Computed values

When Ba4SnSiS8 [Pm] is calculated with r²SCAN, the mean atomic volume is 28.8 Å³/atom.

We ran r2SCAN+D3(BJ) on 1T-HfSe2 [P-3m1] (under uniaxial strain of -0.8% in the [11-20] direction) (remark: without LO-TO splitting) and found that its highest optical phonon frequency at Γ is 225 cm-1.